optB86b-vdW predicts that neutral antisite Te on the Bi sublattice (TeBi) in a sheet of SiBiTe3 (simulation box of 30 atoms) has an E_vac − E_F of 4.4 eV.

r²SCAN predicts that the (010) face of Ag6ZnGa5 (C2/m, monoclinic) (8.7-Å-thick slab) has an E_vac − E_F of 4.3 eV.

PBEsol predicts that the (001) face of NbVB (I4/mmm, tetragonal) (19.5-Å-thick slab) has an E_vac − E_F of 3.7 eV.

r²SCAN predicts that S-site Cl (ClS) (site 3 of 3) in a sheet of indium(III) sulfide (1 in every 12 substituted) (remark: doubtful) has an E_vac − E_F of 4.3 eV.

r²SCAN gives the (101) face of Nb4NiP (P4/mcc, tetragonal) (3.8-Å-thick slab) an E_vac − E_F of 4.0 eV.

r²SCAN gives the (100) surface of Y2Sc2CSb2 (I4/mmm) (6.7 Å film) an E_vac − E_F of 3.4 eV.

HSE06 gives the (001) face of NiPt (I4_1/amd, tetragonal) (7.6-Å-thick slab) (remark: doubtful) an E_vac − E_F of 4.9 eV.

HSE03 gives the (001) surface of AuAl8 (I4/mmm) (6.0 Å film) an E_vac − E_F of 4.6 eV.